{"compound": "Hf2Pd3", "space_group": "Cmcm", "method": "DFT-r2SCAN", "theoretical band gap with SOC [eV]": 0.00}
{"compound": "YSc3Te2", "space_group": "C2/m", "method": "r2SCAN+rVV10", "theoretical band gap with SOC [eV]": 0.00}
{"compound": "HfZrTiNi4As4", "space_group": "Pm", "method": "DFT-r2SCAN", "theoretical band gap with SOC [eV]": 0.00}
{"compound": "ZrPt2Au", "space_group": "I-4m2", "method": "DFT-r2SCAN", "theoretical band gap with SOC [eV]": 0.00}